First-principles data

With HISS, we obtain for Hf_i in baddeleyite-type hafnia (net magnetization 1 μB (q = +1), 0 μB (q = 0), metastable geometry for q = 0) (remark: the host also self-traps holes; such values missed their lab check) a vertical emission energy if radiative (hole capture at charge 0) of 4.86 eV and a vertical photoionization energy (hole release from charge +1) of 6.38 eV.